Within HSE06-D3//r²SCAN+rVV10, O3 on rutile TiO2(110) with a chlorinated surface of 2.6 terminal and 2.6 bridging Cl per nm² (undissociated, 0.87 molecules/nm²) (remark: not checked against measurements; depends on the slab's thickness) is found to have an adsorption energy (negative if bound) of -0.54 eV.

Within r²SCAN+rVV10, AlMe2Cl adsorbed on β-Si3N4(0001) with 6.0 NH2 and 6.0 NH per nm² (coverage 0.67 per nm², intact) (remark: not checked against measurements; counts from the monomer, though the vapour can be largely dimers) is found to have an adsorption energy (negative if bound) of -1.78 eV.

Al(dmap)(CH3)2 adsorbed on Cu(111) (dmap: 1-dimethylamino-2-propoxide) was studied in r²SCAN+rVV10//rev-vdW-DF2 (remark: the same calculation in rev-vdW-DF2 missed its lab check), where its adsorption energy (negative if bound) equals -1.25 eV and its formation energy (against Al(s), CH4(g), H2O(g), NH3(g) and H2(g)) equals 3.54 eV.

SiH2Cl2 on the Si-terminated (111) surface of CoSi2 was studied in r²SCAN+rVV10//rev-vdW-DF2 (remark: the same calculation in rev-vdW-DF2 missed its lab check), where its adsorption energy (negative if bound) equals -0.36 eV and its formation energy (against HCl(g), SiH4(g) and H2(g)) equals -2.03 eV.

H2O-adsorbed hydroxylated α-Al2O3 (0001) surface, 15.3 bridging OH groups/nm² (undissociated, 0.73 molecules/nm²) was studied in RPA+rSE@PBEsol//r²SCAN+rVV10 (remark: not checked against measurements), where its adsorption energy (negative if bound) equals -0.64 eV.

atomic Cl adsorbed on Rh(211) was studied in rev-vdW-DF2 (remark: this method missed its lab check), where its adsorption energy (negative if bound) equals -3.88 eV and its formation energy (against HCl(g) and H2(g)) equals -1.60 eV.

SiH3(NMe2) adsorbed on Si(100)-(2×1), with one NH2 and one H on each dimer, and every NH2 on the same side of the row (undissociated, 0.85 molecules/nm²) was studied in rev-vdW-DF2//r²SCAN+rVV10 (remark: not checked against measurements), where its adsorption energy (negative if bound) equals -0.36 eV.

Within RPBE-D3//r²SCAN+rVV10, XeF2 adsorbed on freestanding monolayer h-BN (undissociated, 0.74 molecules/nm²) (remark: not checked against measurements; at best metastable, as a reacted form is lower in r2SCAN+rVV10) is found to have an adsorption energy (negative if bound) of -0.22 eV.

Ru(acac)2(CO)2 adsorbed on Al-terminated RuAl(100) (acac: acetylacetonate) was studied in optB88-vdW//rev-vdW-DF2 (remark: the same calculation in rev-vdW-DF2 missed its lab check), where its adsorption energy (negative if bound) equals -4.27 eV and its formation energy (against Ru(s), CH4(g), H2O(g) and H2(g)) equals 9.51 eV.

CH3F(ads) on clean Co(0001) (undissociated, 1.19 molecules/nm²) was studied in rev-vdW-DF2 (remark: the same calculation in r2SCAN+rVV10 missed its lab check), where its adsorption energy (negative if bound) equals -0.22 eV.

Within HSE06-D3//r²SCAN+rVV10, pyridine adsorbed on dried amorphous SiO2, with strained, exposed Si and 1.4 free OH per nm² (undissociated, 0.69 molecules/nm²) (remark: the same calculation in r2SCAN+rVV10 missed its lab check; one small patch, and a learned potential made the glass; the surface is metastable, as it has a lower form) is found to have an adsorption energy (negative if bound) of -1.85 eV.

HBr adsorbed on amorphous HfO2 with 6.7 F per nm² (coverage 0.84 per nm², intact) was studied in rev-vdW-DF2//r²SCAN+rVV10 (remark: not checked against measurements; one small patch, and a learned potential made the glass; the surface is metastable, as it has a lower form; at best metastable, as a reacted form is lower in r2SCAN+rVV10; a bond of the surface opens), where its adsorption energy (negative if bound) equals -0.50 eV.

Within rev-vdW-DF2, CH4(ads) on (Al,Ni)-terminated NiAl(110) with preadsorbed Al (12.8 nm⁻²) (surface cell area 0.94 nm²) (remark: this method missed its lab check on clean surfaces) is found to have an adsorption energy (negative if bound) of -0.12 eV and a change in adsorption energy from the clean surface (positive if weaker) of 0.00 eV.

Within RPBE//rev-vdW-DF2, adsorbed SiHF3 on the Mo–Si-terminated t-MoSi2(110) surface (t = tetragonal) (remark: the same calculation in rev-vdW-DF2 missed its lab check) is found to have an adsorption energy (negative if bound) of -0.51 eV and a formation energy (against HF(g), SiH4(g) and H2(g)) of -4.03 eV.

a single H atom on hydroxylated monoclinic-phase ZrO2(-111) with a bridging OH density of 4.5 nm⁻² (adsorbate density 0.75 nm^-2) was studied in rev-vdW-DF2//r²SCAN+rVV10 (remark: not checked against measurements; a bond of the surface opens), where its adsorption energy (negative if bound) equals -1.03 eV and its adsorption energy (against half a free H2 molecule) equals 1.40 eV.

Within RPA+rSE@PBEsol//r²SCAN+rVV10, SiMe3(NMe2) adsorbed on bare Ge(100), with buckled dimers (p(2×2)) (undissociated, 0.78 molecules/nm²) (remark: not checked against measurements) is found to have an adsorption energy (negative if bound) of -1.43 eV.

Within r²SCAN+rVV10, SiH2Cl2 on fluorinated wurtzite ZnO(10-10), surface F density 11.9 × 10¹⁴ cm⁻² (undissociated, 0.75 molecules/nm²) (remark: not checked against measurements; the surface is metastable, as it has a lower form; at best metastable, as a reacted form is lower in r2SCAN+rVV10) is found to have an adsorption energy (negative if bound) of -0.55 eV.

Within rev-vdW-DF2, SiF3I(ads) on Si-terminated TiSi2(111), C54 phase (remark: this method missed its lab check) is found to have an adsorption energy (negative if bound) of -0.32 eV and a formation energy (against HF(g), SiH4(g), HI(g) and H2(g)) of -4.75 eV.

Within optB88-vdW//rev-vdW-DF2, MoCl5 adsorbed on Mo(110) already carrying 10.7 NH adsorbates per square nanometre (surface cell area 1.12 nm²) (remark: the same calculation in rev-vdW-DF2 missed its lab check on clean surfaces; the layer rearranges into a higher form than its reference, and a lower one may exist; an adsorbed state may be short-lived) is found to have an adsorption energy (negative if bound) of -3.01 eV.

Hf(NEt2)4 adsorbed on bare Ru(0001) (undissociated, 0.63 molecules/nm²) was studied in rev-vdW-DF2 (remark: the same calculation in r2SCAN+rVV10 missed its lab check), where its adsorption energy (negative if bound) equals -2.58 eV.

Al(CH3)ClF adsorbed on Al/Ir-terminated IrAl(110) was studied in r²SCAN+rVV10//rev-vdW-DF2 (remark: the same calculation in rev-vdW-DF2 missed its lab check), where its adsorption energy (negative if bound) equals -2.35 eV and its formation energy (against Al(s), CH4(g), HCl(g), HF(g) and H2(g)) equals -4.14 eV.

EtOH adsorbed on bare β-Ga2O3(010) (undissociated, 0.73 molecules/nm²) was studied in RPBE-D3//r²SCAN+rVV10 (remark: the surface is metastable, as it has a lower form), where its adsorption energy (negative if bound) equals -1.59 eV.

atomic chlorine on the bare TiN(100) surface (adsorbate density 0.86 nm^-2) was studied in vdW-DF2 (remark: the same calculation in r2SCAN+rVV10 missed its lab check), where its adsorption energy (negative if bound) equals -3.82 eV and its adsorption energy (against half a free Cl2 molecule) equals -2.68 eV.

Within r²SCAN+rVV10, NH2 on clean AlN(10-10) (undissociated, 1.08 molecules/nm²) (remark: not checked against measurements) is found to have an adsorption energy (negative if bound) of -2.73 eV.